{"formula": "OH-terminated α-cristobalite SiO₂(101) with 4.9 OH nm⁻² as single silanols", "case": "reaction O-As(NMe2)2* + H2O → O-As(NMe2)(OH)* + HNMe2 (co-reactant's ligand exchange; following O-H* + As(NMe2)3 → O-As(NMe2)2* + HNMe2; the grafted As is bonded to one O of the surface), 1.63 nm² cell", "xc": "transition-state theory on HSE06-D3(BJ)//r²SCAN+rVV10 with a ωB97M-V cluster correction", "remark": "r2SCAN+rVV10 missed its lab check on barriers", "log10 of the number of barrier crossings per second per free site from the gas at 1 Torr and 100 °C": -5.2, "log10 of the number of barrier crossings per second per free site from the gas at 1 Torr and 200 °C": -3.7, "log10 of the number of barrier crossings per second per free site from the gas at 1 Torr and 300 °C": -2.7, "log10 of the number of barrier crossings per second per free site from the gas at 1 Torr and 400 °C": -2.0, "lg(k/s⁻¹) for passage over the barrier from the adsorbed state at 100 °C": -3.7, "lg(k/s⁻¹) for passage over the barrier from the adsorbed state at 200 °C": -0.3}